Computed values

Formula, Symmetry, Case, Theory, Result
(1 1 0) Heusler Co₂MnGa surface, -, thickness t = 6.0 Å, DFT (PBEsol), average distance from each atom to its closest neighbor 2.395 Å; z_max − z_min of the slab's atomic positions 4.296 Å; min. internuclear distance 2.343 Å
Cr-Fe-Co-Ga compound CrFeCoGa, "F-43m, cubic", -, DFT (PBEsol), bulk modulus B 223 GPa